MgSeO$_{4}$ (magnesium selenate) (space group No. 31) by PET-OMAD-S (machine-learned potential) → shear modulus (Hill average) 38.95 GPa, Young's modulus (Hill average) 98.60 GPa, energy relative to the Cmcm structure 39.78 meV/atom, Poisson's ratio (Hill average) 0.266, longitudinal speed of sound in a polycrystal 5.589 km/s, transverse speed of sound in a polycrystal 3.157 km/s
SrCaF2 (space group R-3m) by optB86b-vdW (remark: doubtful) → mean Fermi velocity 2.708 10⁵ m/s
CaMg2P2O8 (space group R-3) by HSE06+BSE → binding energy of the lowest direct exciton 0.799 eV, energy of the lowest bright exciton 6.590 eV, refractive index at 589 nm with excitons 1.745
GaIn$_{2}$SbAs$_{2}$ (space group No. 44) by hybrid DFT (HSE06) → calculated smallest direct gap 0.438 eV